DFT results

We ran HSE06 hybrid DFT on Mg7Ge2Bi2 [Fd-3m] and found that its magnetic moment is 0.00 μB per atom.
We ran r2SCAN meta-GGA on GaAl₃As₄ [P6₃mc] and found that its magnetic moment is 0.00 μB per atom.
We ran r2SCAN meta-GGA on LuS₂ [P2₁/c] and found that its magnetic moment is 0.00 μB per atom.
We ran r2SCAN meta-GGA on Nd₂LuGa₅O₁₂ [I4̄2d] (remark: 4f moments left out) and found that its magnetic moment is 0.00 μB per atom.
When BiIn₂Te₄ [I4/m] is calculated with r²SCAN+rVV10, the magnetic moment is 0.00 μB per atom.
We ran r2SCAN meta-GGA on SrLaO2(O2) [Cm] (remark: the magnetic order is undecided) and found that its magnetic moment is 0.17 μB per atom.
When monoclinic WO₃ [P2₁/c] is calculated with r2SCAN meta-GGA, the magnetic moment is 0.00 μB per atom.
We ran r2SCAN meta-GGA on Sr₂Ti₂O₅ [P4₂/mmc] (remark: the magnetic order is undecided) and found that its magnetic moment is 0.05 μB per atom.
We ran r²SCAN+U on Rb₃MoO₄ [P2₁/c] (remark: the magnetic order is undecided) and found that its magnetic moment is 0.12 μB per atom.
We ran DFT (PBEsol) on TiTa7 [R-3m] and found that its magnetic moment is 0.00 μB per atom.
We ran r2SCAN meta-GGA on TiV5C6 [C2/m] and found that its magnetic moment is 0.00 μB per atom.
When Ta₂W₂FeB₄ [C2/m] is calculated with r2SCAN meta-GGA, the magnetic moment is 0.22 μB per atom.
When Pr₂ZnSn₄ [Pnma] is calculated with r2SCAN meta-GGA (remark: 4f moments left out), the magnetic moment is 0.00 μB per atom.
We ran r2SCAN meta-GGA on Sc₆Fe₁₆Ga₇Si [Fm3̄m] and found that its magnetic moment is 1.37 μB per atom.
When LiMgAgSi [F4̄3m] is calculated with r²SCAN+rVV10, the magnetic moment is 0.00 μB per atom.
We ran r²SCAN+rVV10 on HgIn₂O₄ [Fd3̄m] and found that its magnetic moment is 0.00 μB per atom.